Crystal & Symmetry & System & Theory & Remark & Result \\
\hline
MoNbS$_2$Se$_2$ & Pm, no. 6 & (2+2) SL & r²SCAN+D3(BJ) & - & avg. distance from S to its 3 NNs 2.446 Å; avg. distance from Se to its 3 NNs 2.549 Å \\
barium bismuth antimonide (Ba$_4$BiSb) & I4mm, no. 107 & (1+1) SL & WC & doubtful: it includes the strain energy of another functional's geometry & formation energy per atom -0.85 eV atom⁻¹ \\
tungsten sulfide (WS$_2$) & - & sheet, bilayer, one layer rotated by 180°, S directly above W & LDA & - & CBM depth below vacuum 4.21 eV \\
BInP$_2$ & P-4m2, no. 115 & - & MS2 & - & electron effective mass 0.34 mₑ \\
AsBiSe$_2$Te & - & sheet & PBE+D3(BJ) & doubtful & CBM depth below vacuum 4.86 eV \\
KOSeTl & Pmm2, no. 25 & - & LAK & doubtful: it includes the strain energy of another functional's geometry & formation energy per atom -0.80 eV atom⁻¹ \\
ordered GaSe$_{0.5}$S$_{0.5}$ & - & sheet & HSEsol & doubtful & ionisation energy 6.55 eV \\
HfNb2TiSi8 & Amm2 & - & LDA & - & D(E) averaged from about 0.4 eV below to about 0.4 eV above E$_F$ 0.409 states/eV per atom \\
SnS2 & - & sheet, two layers, parallel, S over a deeper S & r²SCAN & - & CBM depth below vacuum 5.20 eV \\
potassium copper manganese sulfide (KCuMnS$_2$) & I-4m2, no. 119 & - & optB86b-vdW+U & - & net magnetic moment μ 1.00 μB per atom \\
TaNbCN & Pmm2 & 3 + 3 superlattice & r²SCAN+SOC & - & D(E) averaged from about 0.4 eV below to about 0.4 eV above E$_F$ 0.512 states/eV per atom \\
lithium silver gallium oxide (LiAgGa$_2$O$_4$) & P3m1, no. 156 & (2+2) SL & SevenNet-0 (machine-learned potential) & - & cell volume per atom 12.7 Å³/atom \\